{"formula": "luzonite-type Ga₀.₇₅Al₀.₂₅As", "case": "Ca_Al, an ordered alloy, with the pure elements as reservoirs", "xc": "rev-vdW-DF2 with HSE06 band edges", "remark": "not checked against measurements", "defect formation energy E^f for a mid-gap Fermi level [eV]": 0.81, "equilibrium charge state for a mid-gap Fermi level [e]": -1}
{"formula": "3R-MoS2", "sg": "R3m", "case": "Au on Mo's site, with the pure elements as reservoirs", "xc": "HSE06", "remark": "a hybrid suits this metal reservoir poorly; not checked against measurements", "defect formation energy E^f for a mid-gap Fermi level [eV]": 7.27, "equilibrium charge state for a mid-gap Fermi level [e]": -1, "defect formation energy at the valence band maximum (q = +1) [eV]": 7.44, "defect formation energy at the valence band maximum (q = 0) [eV]": 7.45, "defect formation energy at the valence band maximum (q = -1) [eV]": 7.92, "defect formation energy at the valence band maximum (q = -2) [eV]": 9.02}
{"formula": "Zn4SeS3", "sg": "P-43m", "case": "Ti on Zn's site, an ordered alloy, with the pure elements as reservoirs", "xc": "r2SCAN with HSE06 band edges", "remark": "not checked against measurements", "defect formation energy E^f for a mid-gap Fermi level [eV]": -0.24, "equilibrium charge state for a mid-gap Fermi level [e]": 1}
{"formula": "orthorhombic SrBi₂Ta₂O₉", "sg": "Cmc2₁", "case": "Ag_Bi, with the pure elements as reservoirs", "xc": "HSE06", "remark": "not checked against measurements", "defect formation energy E^f for a mid-gap Fermi level [eV]": 3.32, "equilibrium charge state for a mid-gap Fermi level [e]": -2, "defect formation energy at the valence band maximum (q = +3) [eV]": 1.35, "defect formation energy at the valence band maximum (q = +2) [eV]": 2.28, "defect formation energy at the valence band maximum (q = 0) [eV]": 4.25, "defect formation energy at the valence band maximum (q = -2) [eV]": 7.08}
{"formula": "rutile GeO2", "sg": "P42/mnm", "case": "Pt on Ge's site, with the pure elements as reservoirs", "xc": "r2SCAN with HSE06 band edges", "remark": "not checked against measurements", "defect formation energy E^f for a mid-gap Fermi level [eV]": 3.81, "equilibrium charge state for a mid-gap Fermi level [e]": 0.00}
{"formula": "clausthalite (PbSe)", "case": "Zr_Pb, with the pure elements as reservoirs", "xc": "HSE06", "remark": "a hybrid suits this metal reservoir poorly; not checked against measurements", "defect formation energy E^f for a mid-gap Fermi level [eV]": -2.52, "equilibrium charge state for a mid-gap Fermi level [e]": 2, "defect formation energy at the valence band maximum (q = +2) [eV]": -3.24}
{"formula": "Ge4SeS3", "sg": "P-1", "case": "Sb on Ge's site, an ordered alloy, on the 2i site with 3 S neighbours at a mean 2.44 Å, with the pure elements as reservoirs", "xc": "HSE06", "remark": "not checked against measurements", "defect formation energy E^f for a mid-gap Fermi level [eV]": 0.62, "equilibrium charge state for a mid-gap Fermi level [e]": 1, "defect formation energy at the valence band maximum (q = +1) [eV]": -0.20, "defect formation energy at the valence band maximum (q = -1) [eV]": 2.23}
{"formula": "ordered GeSe₀.₇₅S₀.₂₅", "sg": "P-1", "case": "Auᵢ, an ordered alloy, with the pure elements as reservoirs", "xc": "r2SCAN+rVV10 with HSE06 band edges", "remark": "a lower state may be missing; not checked against measurements", "defect formation energy E^f for a mid-gap Fermi level [eV]": 1.35, "equilibrium charge state for a mid-gap Fermi level [e]": 1}
{"formula": "CdTe", "case": "F_Te, with the pure elements as reservoirs", "xc": "rev-vdW-DF2 with HSE06 band edges", "remark": "not checked against measurements", "defect formation energy E^f for a mid-gap Fermi level [eV]": -1.51, "equilibrium charge state for a mid-gap Fermi level [e]": 1}
{"formula": "ordered Mg₀.₅Zn₀.₅O", "sg": "Pmc2₁", "case": "Mo_Mg, an ordered alloy, with the pure elements as reservoirs", "xc": "r2SCAN with HSE06 band edges", "remark": "an unsure finite-size correction; not checked against measurements", "defect formation energy E^f for a mid-gap Fermi level [eV]": 2.60, "equilibrium charge state for a mid-gap Fermi level [e]": 2}
{"formula": "InAlP2", "sg": "P-4m2", "case": "C on P's site, with the pure elements as reservoirs", "xc": "HSE06", "remark": "not checked against measurements", "defect formation energy E^f for a mid-gap Fermi level [eV]": 2.61, "equilibrium charge state for a mid-gap Fermi level [e]": -1, "defect formation energy at the valence band maximum (q = -1) [eV]": 3.75}
{"formula": "alpha-TeO2", "sg": "P41212", "case": "Se on O's site, with the pure elements as reservoirs", "xc": "rev-vdW-DF2 with HSE06 band edges", "remark": "not checked against measurements", "defect formation energy E^f for a mid-gap Fermi level [eV]": 3.18, "equilibrium charge state for a mid-gap Fermi level [e]": 0.00}
{"formula": "Al4Sb3As", "sg": "P-43m", "case": "Ti on Al's site, an ordered alloy, with the pure elements as reservoirs", "xc": "rev-vdW-DF2 with HSE06 band edges", "remark": "not checked against measurements", "defect formation energy E^f for a mid-gap Fermi level [eV]": 1.12, "equilibrium charge state for a mid-gap Fermi level [e]": 1}
{"formula": "MgZn7Se8", "sg": "F-43m", "case": "P on Se's site, an ordered alloy, on the 16e site with 3 Zn + 1 Mg neighbours at a mean 2.47 Å, with the pure elements as reservoirs", "xc": "HSE06", "remark": "a lower state may be missing; not checked against measurements", "defect formation energy E^f for a mid-gap Fermi level [eV]": 2.02, "equilibrium charge state for a mid-gap Fermi level [e]": -1, "defect formation energy at the valence band maximum (q = +1) [eV]": 2.39, "defect formation energy at the valence band maximum (q = 0) [eV]": 2.58, "defect formation energy at the valence band maximum (q = -1) [eV]": 3.27}
{"formula": "cubic La2O3", "sg": "Ia-3", "case": "P on La's site, on the 8a site with 6 O neighbours at a mean 2.45 Å, with the pure elements as reservoirs", "xc": "HSE06", "remark": "a hybrid suits this metal reservoir poorly; not checked against measurements", "defect formation energy E^f for a mid-gap Fermi level [eV]": 3.61, "equilibrium charge state for a mid-gap Fermi level [e]": 2, "defect formation energy at the valence band maximum (q = +2) [eV]": -1.34, "defect formation energy at the valence band maximum (q = 0) [eV]": 5.42}
{"formula": "ordered In₀.₇₅Al₀.₂₅As", "sg": "P-43m", "case": "I_As, an ordered alloy, with the pure elements as reservoirs", "xc": "rev-vdW-DF2 with HSE06 band edges", "remark": "not converged with the cell's size; not checked against measurements", "defect formation energy E^f for a mid-gap Fermi level [eV]": 0.65, "equilibrium charge state for a mid-gap Fermi level [e]": 2}